Simulation summary

a shorted capacitor of polar (Pca21) Hf0.5Zr0.5O2 (001) between Si-ended CoSi2(001) electrodes (8 cation planes thick, ordered alloy, fluorite-type CoSi2 strained to fit the film, abrupt single-domain model, polarization counted from cubic fluorite, with 1/2 O added and 1/2 H added for each outermost cation at its top interface, polarized away from the top interface, planes counted from the interface that the polarization points away from) was studied in r2SCAN+rVV10 (remark: not checked against measurements; the electrode is strained by up to 5.1%; an electrode reconstructed), where its avg. cation Bader charge, cation plane no. 7 equals 2.67 e and its avg. cation Bader charge, cation plane no. 8 equals 2.34 e. Within r2SCAN+rVV10, a zero-bias junction of FE Hf$_{0.5}$Zr$_{0.5}$O$_{2}$(001) (Pca2_1) with Ta-terminated TaN(111) on both sides (8 cation planes thick, ordered alloy, rock-salt TaN strained to fit the film, abrupt single-domain model, polarization counted from cubic fluorite, with 1/2 O removed and 1/2 N added for each outermost cation at its top interface, polarized away from the top interface, planes counted from the interface that the polarization points away from) (remark: not checked against measurements; an electrode reconstructed) is found to have an avg. cation Bader charge, cation plane no. 7 of 2.66 e and an avg. cation Bader charge, cation plane no. 8 of 2.16 e. a wurtzite-type ZnO(0001) capacitor with V-terminated VN(111) electrodes at zero bias (8 cation planes thick, rock-salt VN strained to fit the film, single domain, planes counted from the interface that the polarization points away from) was studied in r2SCAN+rVV10 (remark: not checked against measurements; an electrode reconstructed; an interface reacted), where its avg. cation Bader charge, cation plane no. 7 equals 0.96 e and its avg. cation Bader charge, cation plane no. 8 equals 0.20 e. Within r2SCAN+rVV10, a tetragonal P4mm PbTiO$_{3}$(001) ferroelectric capacitor with Cu(001) electrodes under short-circuit boundary conditions (film 16 cation planes thick, TiO$_{2}$/PbO terminations (bottom/top), fcc Cu strained to the film, abrupt interfaces and a single domain, P pointing up, reached by spontaneous polarization reversal from down, plane 1 next to the bottom interface) (remark: not checked against measurements; the electrode is strained by up to 8.7%) is found to have an avg. cation Bader charge, cation plane no. 7 of 2.31 e, an avg. cation Bader charge, cation plane no. 8 of 1.43 e, an avg. cation Bader charge, cation plane no. 9 of 2.31 e, an avg. cation Bader charge, cation plane no. 10 of 1.43 e, an avg. cation Bader charge, cation plane no. 11 of 2.31 e and an avg. cation Bader charge, cation plane no. 12 of 1.43 e. a tetragonal P4mm PbTiO$_{3}$(001) ferroelectric capacitor with Ag(001) electrodes under short-circuit boundary conditions (film of 16 cation layers, bottom termination TiO$_{2}$, top termination PbO, face-centred cubic Ag electrodes matched to the film lattice, ideal abrupt interfaces, single-domain, P directed away from the bottom interface, planes numbered from the bottom interface) was studied in r2SCAN+rVV10 (remark: not checked against measurements; the electrode is strained by up to 5.0%), where its avg. cation Bader charge, cation plane no. 7 equals 2.30 e, its avg. cation Bader charge, cation plane no. 8 equals 1.43 e, its avg. cation Bader charge, cation plane no. 9 equals 2.30 e, its avg. cation Bader charge, cation plane no. 10 equals 1.43 e, its avg. cation Bader charge, cation plane no. 11 equals 2.30 e and its avg. cation Bader charge, cation plane no. 12 equals 1.43 e. a shorted FeCAP made of (001)-oriented Pca21 ZrO$_{2}$ and Mo(110) electrodes (8 cation planes thick, bcc Mo strained to fit the film, abrupt single-domain model, polarization counted from cubic fluorite, with 1 O removed for each outermost cation at its top interface, polarized toward the top interface, planes counted from the interface that the polarization points away from) was studied in r2SCAN+rVV10 (remark: not checked against measurements), where its avg. cation Bader charge, cation plane no. 7 equals 2.65 e and its avg. cation Bader charge, cation plane no. 8 equals 1.88 e. a zero-bias junction of FE Hf$_{0.5}$Zr$_{0.5}$O$_{2}$(001) (Pca2_1) with O-terminated IrO$_{2}$(100) on both sides (8 cation planes thick, ordered alloy, rutile IrO2 strained to fit the film, abrupt single-domain model, polarization counted from cubic fluorite, with 1 O added for each outermost cation at its top interface, polarized away from the top interface, planes counted from the interface that the polarization points away from) was studied in r2SCAN+rVV10 (remark: not checked against measurements; the film became distorted at an interface), where its avg. cation Bader charge, cation plane no. 7 equals 2.66 e and its avg. cation Bader charge, cation plane no. 8 equals 2.63 e. a wurtzite-type Al$_{0.67}$Sc$_{0.33}$N(0001) capacitor with Ti-terminated TiN(111) electrodes at zero bias (8 cation planes thick, ordered alloy with zigzag chains of the rarer cation, rock-salt TiN strained to fit the film, abrupt single-domain model, polarized from bottom to top, with one added N atom in the layer of cation plane 4 from the bottom, one per 55 Å², neutral cell, planes counted from the interface that the polarization points away from) was studied in r2SCAN+rVV10 (remark: not checked against measurements; the electrode is strained by up to 5.6%), where its avg. cation Bader charge, cation plane no. 7 equals 2.23 e and its avg. cation Bader charge, cation plane no. 8 equals 1.78 e. Within r2SCAN+rVV10, a zero-bias junction of FE Hf$_{0.5}$Zr$_{0.5}$O$_{2}$(001) (Pca2_1) with Ti-terminated TiN(111) on both sides (8 cation planes thick, ordered alloy, rock-salt TiN strained to fit the film, abrupt single-domain model, polarization counted from cubic fluorite, with 1/2 H added for each outermost cation at its top interface, polarized away from the top interface, planes counted from the interface that the polarization points away from) (remark: not checked against measurements; the film became distorted at an interface) is found to have an avg. cation Bader charge, cation plane no. 7 of 2.54 e and an avg. cation Bader charge, cation plane no. 8 of 1.96 e. Within r2SCAN+rVV10, a shorted FeCAP made of (001)-oriented Pca21 HfO$_{2}$ and Mo(110) electrodes (8 cation planes thick, bcc Mo strained to fit the film, abrupt single-domain model, polarization counted from cubic fluorite, with 1 O added for each outermost cation at its top interface, polarized toward the top interface, planes counted from the interface that the polarization points away from) (remark: not checked against measurements) is found to have an avg. cation Bader charge, cation plane no. 7 of 2.65 e and an avg. cation Bader charge, cation plane no. 8 of 2.58 e. Within r2SCAN+rVV10, a shorted Hf$_{0.5}$Zr$_{0.5}$O$_{2}$ FeCAP (Pca21 phase, (001) orientation) with RuAl(110) on both sides (8 cation planes thick, ordered alloy, CsCl-type RuAl strained to fit the film, abrupt single-domain model, polarization counted from cubic fluorite, with 1/2 O added and 1/2 H added for each outermost cation at its top interface, polarized away from the top interface, planes counted from the interface that the polarization points away from) (remark: not checked against measurements) is found to have an avg. cation Bader charge, cation plane no. 7 of 2.66 e and an avg. cation Bader charge, cation plane no. 8 of 2.34 e. Within r2SCAN+rVV10, a shorted FeCAP made of (001)-oriented Pca21 Hf$_{0.5}$Zr$_{0.5}$O$_{2}$ and W(110) electrodes (8 cation planes thick, ordered alloy, bcc W strained to fit the film, abrupt single-domain model, polarization counted from cubic fluorite, with Ru in place of the metal of the electrode's first plane at its top interface, polarized toward the top interface, planes counted from the interface that the polarization points away from) (remark: not checked against measurements; an electrode reconstructed) is found to have an avg. cation Bader charge, cation plane no. 7 of 2.66 e and an avg. cation Bader charge, cation plane no. 8 of 2.39 e. a shorted capacitor of polar (Pca21) Hf0.5Zr0.5O2 (001) on Ti-ended TiN(111) and under Au(111) (8 cation planes thick, ordered alloy, rock-salt TiN and fcc Au strained to fit the film, abrupt single-domain model, polarization counted from cubic fluorite, polarized toward the top interface, planes counted from the interface that the polarization points away from) was studied in r2SCAN+rVV10 (remark: not checked against measurements; an electrode reconstructed), where its avg. cation Bader charge, cation plane no. 7 equals 2.67 e and its avg. cation Bader charge, cation plane no. 8 equals 2.53 e.